TaWS<sub>3</sub>Te (space group P1), neutral W-on-Ta antisite (6-fold site), 24-atom host supercell, chemical potentials taken from the elemental phases | r²SCAN+rVV10 | E<sub>form</sub>: 1.0 eV
Sr2GeO4 (space group Fddd), (010) surface, 10.4 Å film | MACE-MPA-0 (machine-learned potential) | surface energy γ: 1.0 J/m2
YZr<sub>3</sub>N<sub>4</sub> (space group Cmmm) | DFT-r2SCAN | lattice parameter a: 6.593 Å | lattice parameter b: 9.302 Å | lattice parameter c: 3.282 Å
Z-phase TaCrN (space group P4/nmm) | TM | density of states within about 0.2 eV of the Fermi energy: 0.360 states/eV per atom
ordered MgSn<sub>0.5</sub>Si<sub>0.5</sub>As<sub>2</sub> (space group I-4), (100) slab, 15.0 Å slab | DFT-HSE06 | calculated bandgap energy: 1.6 eV
ScHfRuIr (space group Imm2) | DFT-r2SCAN | incompressibility: 195 GPa
Mg<sub>3</sub>TiNi<sub>4</sub> (space group P4/mmm), (110) slab, 6.3 Å slab | DFT-HSE06 | work function Φ: 4.1 eV
CaAg<sub>5</sub>F<sub>8</sub> (space group I-4), C-for-F substitution (2-fold site), 1/16 substitution | DFT-r2SCAN | ΔE<sub>sub</sub>: 5.1 eV